Simulation summary

hybrid DFT (HSE06) run on AuSnSb (space group P2₁3) finished: formation enthalpy = -0.09 eV atom⁻¹
DFT (PBEsol) run on LaYSbC2 (space group I4mm) finished: formation enthalpy = 0.32 eV atom⁻¹
DFT (r2SCAN) run on KSrBiBr₆ (space group P312) finished: formation enthalpy = -1.75 eV atom⁻¹
hybrid DFT (HSE06) run on In2SnBi2 (space group C2/m) (remark: doubtful) finished: formation enthalpy = 0.06 eV atom⁻¹
PET-OMAD-S (machine-learned potential) run on Mg2CuSi2 (space group P4/mbm) finished: formation enthalpy = -0.11 eV atom⁻¹
PET-MAD-S 1.6+D3(BJ) (machine-learned potential) run on Bi₃ScSe₃Te₃ (space group R3m) finished: formation enthalpy = -0.65 eV atom⁻¹
rVV10 run on In₂Ga₂As₃Sb (space group Cmm2) (remark: doubtful: it includes the strain energy of another functional's geometry) finished: formation enthalpy = -0.17 eV atom⁻¹
DFT (PBEsol) run on Zr2S2SeTe (space group P3m1) (remark: doubtful: it includes the strain energy of another functional's geometry) finished: formation enthalpy = -1.34 eV atom⁻¹
hybrid DFT (HSE06) run on Fe₃Cu₃Sb₂As (space group P6̄) (remark: not the ground state) finished: formation enthalpy = 0.06 eV atom⁻¹
LAK run on Rh2CuAl3 (space group P4/mmm) finished: formation enthalpy = -0.82 eV atom⁻¹
TM run on In7P2As3Sb2 (space group R3m) (remark: doubtful: it includes the strain energy of another functional's geometry) finished: formation enthalpy = -0.09 eV atom⁻¹
hybrid DFT (HSE06) run on Al₂GaBAs₄ (space group Pmm2) finished: formation enthalpy = -0.33 eV atom⁻¹
MS2 run on Ta₂Al₃ (space group Fdd2) (remark: doubtful: it includes the strain energy of another functional's geometry) finished: formation enthalpy = -0.19 eV atom⁻¹ [experimental value: Ta2Al3 (phase not stated): formation enthalpy -94.6 kJ/mol, or -0.196 eV/atom (298 K, Knudsen effusion mass spectrometry)]
LAK run on SnZrPb₂O₇ (space group C2) (remark: doubtful: it includes the strain energy of another functional's geometry) finished: formation enthalpy = -1.77 eV atom⁻¹
r2SCAN+rVV10 run on VCr₃Se₃S₃ (space group P1) (remark: not the ground state) finished: formation enthalpy = -1.04 eV atom⁻¹
hybrid DFT (HSE06) run on Ta₂W (space group I4/mmm) (remark: doubtful: it includes the strain energy of another functional's geometry) finished: formation enthalpy = -0.09 eV atom⁻¹